Formula & Space group & System & Functional & min. optical phonon freq. at Γ (imag. as negative) [cm^-1] \\
\hline
Ru4WTaTi2 & P4/mmm & - & PET-OMat-S (machine-learned potential) & 60.27 \\
NiPd2Si6 & I4/mmm & - & PBEsol & 70.21 \\
BaSrTi2O6 (BST50) & Amm2 & - & PBEsol & -47.92 \\
Si2CGe & P-4m2 & -1% isotropic strain within the (001) plane & PBE & 142.9 \\
GaIn2AsSb2 & Imm2 & - & PBEsol & 37.95 \\
Ga3B2P5 & R3m & - & PET-OMAD-S (machine-learned potential) & 63.04 \\
rhombohedral graphite (carbon) & - & -2% isotropic strain within the (0001) plane & rev-vdW-DF2 & 847.2 \\
Al2BiTiO6 & P4/mmm & - & LDA & -264.0 \\